{"formula": "WBr5···CH3CH(CH3)OH reactant complex on the gas-phase protonolysis pathway to W(CH3CH(CH3)O)Br4 + HBr", "case": "doublet spin state", "xc": "ωB97X-D3(BJ)", "scissile W–Br bond distance [Å]": 2.47, "Mayer bond order (MBO) of the W–Br bond cleaved during the reaction": 1.02, "scissile H–O bond distance [Å]": 0.97, "Mayer bond order (MBO) of the H–O bond cleaved during the reaction": 0.91, "r_W–O (bond formed during the reaction) [Å]": 2.22, "Mayer bond order of the W–O bond formed in the reaction": 0.38}